At the PBE0-D3(BJ)//ωB97X-D3(BJ) level, the gas-phase dissociation AsS → As + S (remark: not checked against measurements) shows a bond dissociation energy at 0 K of 4.00 eV.